First-principles data

InSb (F-43m) with O replacing 3.12% of the Sb atoms (4.5×10²⁰ cm⁻³), periodically repeated neutral impurity, at the pure host's r2SCAN+rVV10 lattice constants, SOC not included by LAK on r2SCAN geometries (remark: not checked against measurements; its carriers are neither clearly free nor bound) -> band velocity relative to the undoped band's (corrected for the array's band folding, conduction band, at the level that one electron per dopant would reach) 0.79, spectral weight kept by the unfolded band (conduction band, at the level that one electron per dopant would reach) 64 %, share of the band on O (conduction band, at the level that one electron per dopant would reach) 1.4 %, share of the band on the replaced atom before doping (conduction band, at the level that one electron per dopant would reach) 1.5 %
ZnO (P63mc) with Mn on 6.25% of the Zn sites (2.6×10²¹ cm⁻³), periodic array of neutral dopants, at the undoped r2SCAN lattice, no spin-orbit coupling by TASK on r2SCAN geometries (remark: not checked against measurements) -> band velocity relative to the undoped band's (corrected for the array's band folding, conduction band, at the level that one electron per dopant would reach) 1, spectral weight kept by the unfolded band (conduction band, at the level that one electron per dopant would reach) 98 %, share of the band on Mn (conduction band, at the level that one electron per dopant would reach) 1.8 %, share of the band on the replaced atom before doping (conduction band, at the level that one electron per dopant would reach) 2.7 %
InGaZnO4 (R3m) with B on 11.1% of the Zn sites (1.4×10²¹ cm⁻³), crystal with Ga and Zn in separate layers, periodic array of neutral dopants, at the undoped r2SCAN lattice, site symmetry m, no spin-orbit coupling by HSE06 on r2SCAN geometries (remark: not checked against measurements; another form is close in energy, and other methods may prefer it) -> band velocity relative to the undoped band's (corrected for the array's band folding, at the Fermi surface) 1.01, spectral weight kept by the unfolded band (at the Fermi surface) 94 %, share of the band on B (at the Fermi surface) 0.4 %, share of the band on the replaced atom before doping (at the Fermi surface) 0.9 %
BP (F-43m) with Sn replacing 1.56% of the B atoms (6.7×10²⁰ cm⁻³), periodic neutral impurities, r2SCAN lattice of the undoped host, spin-orbit coupling neglected by r2SCAN (remark: not checked against measurements) -> band velocity relative to the undoped band's (corrected for the array's band folding, at the Fermi surface) 0.99, spectral weight kept by the unfolded band (at the Fermi surface) 88 %, share of the band on Sn (at the Fermi surface) 4.0 %, share of the band on the replaced atom before doping (at the Fermi surface) 0.6 %
2H-MoSe2 (P63/mmc) with S on 2.08% of the Se sites (6.7×10²⁰ cm⁻³), bulk layered crystal, periodic array of neutral dopants, at the undoped r2SCAN+rVV10 lattice, no spin-orbit coupling by LAK on r2SCAN+rVV10 geometries (remark: not checked against measurements) -> band velocity relative to the undoped band's (corrected for the array's band folding, conduction band, at the level that one electron per dopant would reach) 0.99, spectral weight kept by the unfolded band (conduction band, at the level that one electron per dopant would reach) 100 %, share of the band on S (conduction band, at the level that one electron per dopant would reach) 0.5 %, share of the band on the replaced atom before doping (conduction band, at the level that one electron per dopant would reach) 0.5 %
InGaZnO4 (space group R3m) doped with 1.4×10²¹ cm⁻³ Mn on 11.1% of the Ga sites, crystal with separate Ga and Zn layers, neutral dopants in a periodic supercell, undoped r2SCAN lattice parameters, without SOC by TASK on r2SCAN geometries (remark: not checked against measurements) -> band velocity relative to the undoped band's (corrected for the array's band folding, conduction band, at the level that one electron per dopant would reach) 0.97, spectral weight kept by the unfolded band (conduction band, at the level that one electron per dopant would reach) 96 %, share of the band on Mn (conduction band, at the level that one electron per dopant would reach) 2.0 %, share of the band on the replaced atom before doping (conduction band, at the level that one electron per dopant would reach) 2.1 %
hexagonal GaN (P63mc) with Ca substituting for 6.25% of the Ga atoms (2.7×10²¹ cm⁻³), periodic neutral impurities, r2SCAN lattice of the undoped host, spin-orbit coupling neglected by r2SCAN (remark: not checked against measurements) -> band velocity relative to the undoped band's (corrected for the array's band folding, valence band, at the level that one hole per dopant would reach) 0.87, spectral weight kept by the unfolded band (valence band, at the level that one hole per dopant would reach) 61 %, share of the band on Ca (valence band, at the level that one hole per dopant would reach) 1.1 %, share of the band on the replaced atom before doping (valence band, at the level that one hole per dopant would reach) 1.5 %
InAlP2:Ge (P-4m2, 12.5% of Al sites, [Ge] = 1.4×10²¹ cm⁻³), atomically ordered alloy, neutral dopants on a regular lattice, r2SCAN cell of the dopant-free crystal, SOC off by TASK on r2SCAN geometries (remark: not checked against measurements) -> band velocity relative to the undoped band's (corrected for the array's band folding, conduction band, at the level that one electron per dopant would reach) 0.94, spectral weight kept by the unfolded band (conduction band, at the level that one electron per dopant would reach) 94 %, share of the band on Ge (conduction band, at the level that one electron per dopant would reach) 10 %, share of the band on the replaced atom before doping (conduction band, at the level that one electron per dopant would reach) 2.3 %